First-principles data

Formula & Space group & System & Theory & Remark & Result & experimental value \\
\hline
NaLiTa$_2$O$_6$ & Immm & temperature: 800 & PET-MAD & - & mean linear thermal expansion coefficient from 300 to 800 K by molecular dynamics with a universal interatomic potential 8.7 ppm/°C & - \\
Ba$_2$PbTiO$_6$ & Amm2 & - & HSE06 & - & computed band-gap energy 1.7 eV & - \\
CeU2O6 & P-3m1 & - & HSE06 & - & bandgap calculated with the HSE06 hybrid functional 0.00 eV & - \\
Cs$_4$Au$_2$O & I4/mmm & - & r²SCAN+rVV10 & - & formation energy from the elements -0.6 eV per atom & - \\
Ti$_3$O$_3$(BO$_3$) & P6$_3$/m & - & PBE & - & magnetization M 0.0 μB/atom & - \\
Ti$_7$In & P$\bar{6}$m2 & - & r2SCAN & - & V/N 18 Å3/atom & - \\
Mn2FeO6 & P1 & - & r²SCAN+U & - & V/N 9 Å3/atom & - \\
Co$_4$AlP$_3$ & Pmc2$_1$ & - & r2SCAN & - & formation energy from the elements -0.5 eV per atom & - \\
BaAlSiH & P3m1 & - & r²SCANh & - & magnetization M 0.0 μB/atom & - \\
Mg$_3$SiTe & P4/nmm & - & r²SCAN+rVV10 & - & magnetization M 0.0 μB/atom & - \\
Y$_2$Mg$_2$S$_5$ & Cmcm & - & r²SCAN+rVV10 & - & first-stage gravimetric sulfur release capacity 3.7 % & - \\
diterbium trioxide & P6$_3$22 & - & HSE06 & 4f levels left out & computed band-gap energy 4.2 eV & Tb2O3 (Ia-3): band gap 3.7 eV \\